Calculated properties

We ran DFT-r2SCAN on an O atom (bonded to 1 In, 1 Ga and 1 Zn; 3.26 Å from the defect) at an O vacancy (charge +2; the missing O was bonded to 1 In and 3 Zn; nearest metals Zn at 2.0 Å, In at 2.2 Å, Zn at 2.4 Å, Zn at 2.7 Å and Zn at 3.3 Å) in a-InGaZnO4 (remark: not checked against measurements; a learned potential made the glass; includes a lasting rearrangement of the glass; without the cell's charged background, about 0.2 eV higher per unit of positive charge; with the core hole its sign may differ) and found that its initial-state O 1s core-level shift (CLS) from the mean O binding energy in the defect-free film is -0.20 eV and its O 1s binding energy shift in the initial-state approximation, relative to the same atom without the defect is -0.21 eV. We ran DFT-r2SCAN on an O atom (bonded to 4 In; 2.93 Å from the defect) at an O vacancy holding one H (charge -1; as H on metal; the missing O was bonded to 3 In and 1 Ga; nearest metals Ga at 1.7 Å, In at 2.4 Å, In at 2.6 Å, In at 2.9 Å and In at 3.4 Å) in amorphous 3:1:1 indium-gallium-zinc oxide (remark: not checked against measurements; a learned potential made the glass; it may ionize in a larger cell; metals trap two of the electrons, and in HSE06 such forms are almost never as stable as charge +1; includes a lasting rearrangement of the glass; without the cell's charged background, about 0.2 eV higher per unit of positive charge; with the core hole its sign may differ) and found that its initial-state O 1s core-level shift (CLS) from the mean O binding energy in the defect-free film is 0.45 eV and its O 1s binding energy shift in the initial-state approximation, relative to the same atom without the defect is 0.06 eV. We ran DFT-r2SCAN on an O atom (bonded to 2 In and 2 Zn; to 2 In and 1 Zn without the defect; 2.94 Å from the defect) at an O vacancy holding two H (charge +2; as one H on metal and a hydroxyl; the missing O was bonded to 1 In, 1 Ga and 2 Zn; nearest metals Zn at 1.8 Å, Zn at 2.0 Å, Ga at 2.2 Å, In at 2.9 Å and Zn at 3.3 Å) in amorphous 2:1:2 indium-gallium-zinc oxide (remark: not checked against measurements; a learned potential made the glass; without the cell's charged background, about 0.2 eV higher per unit of positive charge; with the core hole its sign may differ) and found that its initial-state O 1s core-level shift (CLS) from the mean O binding energy in the defect-free film is 0.29 eV and its O 1s binding energy shift in the initial-state approximation, relative to the same atom without the defect is 0.29 eV. We ran DFT-r2SCAN on an O atom (bonded to 3 Ga; 3.99 Å from the defect) at interstitial H (charge -1; as H on metal; nearest metals Ga at 1.6 Å, Ga at 2.2 Å, Ga at 3.0 Å, Zn at 3.1 Å and Zn at 3.3 Å) in a-Ga-Zn-O (cation ratio Ga:Zn = 1:1) (remark: not checked against measurements; a learned potential made the glass; usually not the lowest form at this charge; without the cell's charged background, about 0.2 eV higher per unit of positive charge; with the core hole its sign may differ) and found that its initial-state O 1s core-level shift (CLS) from the mean O binding energy in the defect-free film is 0.13 eV and its O 1s binding energy shift in the initial-state approximation, relative to the same atom without the defect is -0.12 eV. We ran DFT-r2SCAN on an O atom (bonded to 2 In, 1 Ga and 1 Zn; 3.28 Å from the defect) at interstitial H (charge -1; as a hydroxyl; nearest metals Ga at 2.3 Å, In at 2.5 Å, In at 2.7 Å, In at 2.9 Å and Zn at 3.2 Å) in amorphous 2:2:1 indium-gallium-zinc oxide (remark: not checked against measurements; a learned potential made the glass; metals trap two of the electrons, and in HSE06 such forms are almost never as stable as charge +1; without the cell's charged background, about 0.2 eV higher per unit of positive charge; with the core hole its sign may differ) and found that its initial-state O 1s core-level shift (CLS) from the mean O binding energy in the defect-free film is 0.06 eV and its O 1s binding energy shift in the initial-state approximation, relative to the same atom without the defect is -0.29 eV. When an O atom (bonded to 1 Ga and 2 Zn; to 1 In, 1 Ga and 2 Zn without the defect; 2.70 Å from the defect) at an O vacancy holding two H (charge 0; as two H on metals; the missing O was bonded to 3 In and 1 Zn; nearest metals In at 2.1 Å, Zn at 2.3 Å, In at 2.5 Å, In at 2.6 Å and Zn at 3.4 Å) in amorphous In-Ga-Zn oxide (In:Ga:Zn = 1:1:2) is calculated with DFT-r2SCAN (remark: not checked against measurements; a learned potential made the glass; includes a lasting rearrangement of the glass; with the core hole its sign may differ), the initial-state O 1s core-level shift (CLS) from the mean O binding energy in the defect-free film is 0.38 eV and the O 1s binding energy shift in the initial-state approximation, relative to the same atom without the defect is 0.12 eV. We ran DFT-r2SCAN on an O atom (bonded to 3 In and 1 Zn; 3.08 Å from the defect) at an O vacancy (charge +2; the missing O was bonded to 2 In and 2 Zn; nearest metals Zn at 2.5 Å, Zn at 2.5 Å, In at 2.5 Å, In at 3.0 Å and Zn at 3.1 Å) in amorphous In-Ga-Zn oxide (In:Ga:Zn = 2:1:3) (remark: not checked against measurements; a learned potential made the glass; without the cell's charged background, about 0.2 eV higher per unit of positive charge; with the core hole its sign may differ) and found that its initial-state O 1s core-level shift (CLS) from the mean O binding energy in the defect-free film is 0.07 eV and its O 1s binding energy shift in the initial-state approximation, relative to the same atom without the defect is 0.17 eV. We ran DFT-r2SCAN on an O atom (bonded to 3 In; 2.26 Å from the defect) at an O vacancy (charge +2; the missing O was bonded to 3 In and 1 Ga; nearest metals Ga at 2.1 Å, In at 2.2 Å, In at 2.6 Å, In at 2.6 Å and Ga at 3.3 Å) in a-In-Ga-O (cation ratio In:Ga = 2:1) (remark: not checked against measurements; a learned potential made the glass; without the cell's charged background, about 0.2 eV higher per unit of positive charge; with the core hole its sign may differ) and found that its initial-state O 1s core-level shift (CLS) from the mean O binding energy in the defect-free film is -0.02 eV and its O 1s binding energy shift in the initial-state approximation, relative to the same atom without the defect is 0.55 eV. When an O atom (bonded to 4 In; 3.02 Å from the defect) at interstitial H (charge -1; as H on metal; nearest metals In at 2.0 Å, In at 2.0 Å, In at 2.7 Å, In at 3.1 Å and In at 3.2 Å) in a-In-Zn-O (cation ratio In:Zn = 5:1) is calculated with DFT-r2SCAN (remark: not checked against measurements; a learned potential made the glass; usually not the lowest form at this charge; includes a lasting rearrangement of the glass; without the cell's charged background, about 0.2 eV higher per unit of positive charge; with the core hole its sign may differ), the initial-state O 1s core-level shift (CLS) from the mean O binding energy in the defect-free film is 0.13 eV and the O 1s binding energy shift in the initial-state approximation, relative to the same atom without the defect is 0.07 eV. We ran DFT-r2SCAN on an O atom (bonded to 1 In and 2 Ga; 3.85 Å from the defect) at an O vacancy holding one H (charge -1; as H on metal; the missing O was bonded to 1 In and 2 Ga; nearest metals Ga at 1.5 Å, In at 1.6 Å, Ga at 2.3 Å, Ga at 3.3 Å and Zn at 3.6 Å) in amorphous 1:4:1 indium-gallium-zinc oxide (remark: not checked against measurements; a learned potential made the glass; metals trap two of the electrons, and in HSE06 such forms are almost never as stable as charge +1; without the cell's charged background, about 0.2 eV higher per unit of positive charge; with the core hole its sign may differ) and found that its initial-state O 1s core-level shift (CLS) from the mean O binding energy in the defect-free film is 0.24 eV and its O 1s binding energy shift in the initial-state approximation, relative to the same atom without the defect is 0.08 eV. When an O atom (bonded to 3 Ga; 3.59 Å from the defect) at an O vacancy (charge 0; the missing O was bonded to 3 Ga; nearest metals Ga at 1.6 Å, Ga at 1.6 Å, Ga at 2.4 Å, Ga at 3.2 Å and Zn at 3.4 Å) in amorphous 1:2:1 indium-gallium-zinc oxide is calculated with DFT-r2SCAN (remark: not checked against measurements; a learned potential made the glass; with the core hole its sign may differ), the initial-state O 1s core-level shift (CLS) from the mean O binding energy in the defect-free film is 0.42 eV and the O 1s binding energy shift in the initial-state approximation, relative to the same atom without the defect is -0.05 eV. We ran DFT-r2SCAN on an O atom (bonded to 1 In and 3 Zn; 2.96 Å from the defect) at an O vacancy holding one H (charge -1; as H on metal; the missing O was bonded to 1 In and 3 Zn; nearest metals Zn at 1.8 Å, Zn at 2.1 Å, In at 2.2 Å, Zn at 2.4 Å and Zn at 3.3 Å) in a-In-Zn-O (cation ratio In:Zn = 1:1) (remark: not checked against measurements; a learned potential made the glass; it may ionize in a larger cell; metals trap two of the electrons, and in HSE06 such forms are almost never as stable as charge +1; without the cell's charged background, about 0.2 eV higher per unit of positive charge; with the core hole its sign may differ) and found that its initial-state O 1s core-level shift (CLS) from the mean O binding energy in the defect-free film is -0.34 eV and its O 1s binding energy shift in the initial-state approximation, relative to the same atom without the defect is 0.08 eV.